formula	case	method	remark	E$_{a}$(vacancy hop) − E$_{a}$(W self-hop), from barrier difference minus vacancy binding [eV]
Rh atom occupying an W site in amorphous WN	unweighted average over sites	RPBE on r2SCAN geometries	not checked against measurements; a learned potential made the glass; some hops end in hardly any well; some hops differ from the host atom's; only 2 sites gave a value; sites were chosen for an easy hop of the host's atom	-0.42
Bi atom occupying an W site in amorphous WSi$_{2}$	unweighted average over sites	DFT-r2SCAN	not checked against measurements; a learned potential made the glass; some hops don't start from their lowest state; some hops differ from the host atom's; other atoms move most in some hops; some hops end in hardly any well; sites were chosen for an easy hop of the host's atom	-2.67